DFT results

NiZn2 (P-3m1, no. 164)
functional: HSE06
density of states within about 0.2 eV of the Fermi level: 0.346 states/eV per atom
mean Fermi velocity: 7.935 10⁵ m/s

Hf2SiC (P63/mmc, no. 194)
functional: r2SCAN
density of states within about 0.2 eV of the Fermi level: 0.320 states/eV per atom

TaNb4 (R-3m, no. 166), lattice parameters set to TaMo4 values
functional: r²SCAN+rVV10
density of states within about 0.2 eV of the Fermi level: 1.184 states/eV per atom

Zr2PdAu (P4/mmm)
functional: LDA
density of states within about 0.2 eV of the Fermi level: 0.960 states/eV per atom
mean Fermi velocity: 5.294 10⁵ m/s

Co2PtNi2 (C2/m, no. 12)
functional: PBEsol
density of states within about 0.2 eV of the Fermi level: 1.158 states/eV per atom
spin polarisation near the Fermi level: -69.38 %
largest spin moment on one atom: 1.756 μB

MnIrCoPb (F-43m, no. 216), under 12 GPa
functional: r2SCAN
density of states within about 0.2 eV of the Fermi level: 0.303 states/eV per atom
mean Fermi velocity: 6.527 10⁵ m/s
spin polarisation near the Fermi level: 44.02 %
largest spin moment on one atom: 3.730 μB

TiMoN2 (Amm2, no. 38), lattice parameters set to WMoN2 values
functional: LDA
density of states within about 0.2 eV of the Fermi level: 0.241 states/eV per atom

V2MoCr (Fm-3m, no. 225), +1.5% strain applied along the [110] axis
functional: LDA
density of states within about 0.2 eV of the Fermi level: 0.731 states/eV per atom
mean Fermi velocity: 5.745 10⁵ m/s
energy relative to the unstrained cell: 1.540 meV/atom
uniaxial stress, positive in tension: 2.381 GPa

HfInTe2 (R-3m)
functional: OFR2
density of states within about 0.2 eV of the Fermi level: 0.547 states/eV per atom
mean Fermi velocity: 5.069 10⁵ m/s

Ba2ZnCd3Ge4 (C222, no. 21), lattice parameters set to Ba2MgCd3Ge4 values
functional: vdW-DF3-opt1
remark: doubtful
density of states within about 0.2 eV of the Fermi level: 0.385 states/eV per atom

NbW3Al4 (Pm, no. 6), lattice parameters set to Ti3NbAl4 values
functional: r²SCAN+rVV10
density of states within about 0.2 eV of the Fermi level: 0.497 states/eV per atom

LaScIr (P4/nmm)
functional: r2SCAN
density of states within about 0.2 eV of the Fermi level: 1.059 states/eV per atom
Drude plasma energy (mean over directions): 4.304 eV
Drude plasma energy (in the basal plane): 3.817 eV
Drude plasma energy (along c): 5.141 eV
resistivity times mean free path, ρλ (mean over directions): 10.88 10⁻¹⁶ Ω m²
resistivity times mean free path, ρλ (in the basal plane): 13.09 10⁻¹⁶ Ω m²

HfRuCuSi2 (I-4m2, no. 119)
functional: PBEsol
density of states within about 0.2 eV of the Fermi level: 0.650 states/eV per atom

Zr4NiCu (I422, no. 97)
functional: mBEEF
density of states within about 0.2 eV of the Fermi level: 1.021 states/eV per atom

Ta4WMoAg2 (Amm2), on the lattice of Ta4WMoRu2
functional: HSE06
density of states within about 0.2 eV of the Fermi level: 0.598 states/eV per atom

Ba2Rh2Ga (R-3m, no. 166)
functional: MVS
density of states within about 0.2 eV of the Fermi level: 0.496 states/eV per atom